Ge<sub>2</sub>Mn (I4/mcm), zinc replacing manganese (Zn<sub>Mn</sub>), 1/8 substitution by DFT-LDA (remark: doubtful: it includes the strain energy of another functional's geometry) -> substitution energy 1.0 eV
AgAuBr<sub>4</sub>Cl<sub>2</sub>Cs<sub>2</sub> (I4/mmm), selenium replacing chlorine (Se<sub>Cl</sub>), 1/8 substitution by AM05 (remark: doubtful: it includes the strain energy of another functional's geometry) -> substitution energy 2.2 eV
AgGa<sub>5</sub>In (P4/mmm), palladium replacing silver (Pd<sub>Ag</sub>), 1/8 substitution by PET-OMat-S (machine-learned potential) (remark: doubtful: it relaxed to a cell whose proportions differ from the given one's by over 8%) -> substitution energy -1.1 eV
AuCrPt<sub>6</sub> (P4/mmm), gallium replacing platinum (Ga<sub>Pt</sub>) (next to 4 Au and 8 Pt), 1/24 substitution by GGA-PBEsol -> substitution energy -1.1 eV